* diffusion of the interstitial H along the Σ7 (321)[-111] symmetric tilt grain boundary in diamond-cubic Si, defect charge state 0: DFT-PBEsol (remark: not checked against measurements) E(segregated defect) − E(same defect in bulk Si) -0.73 eV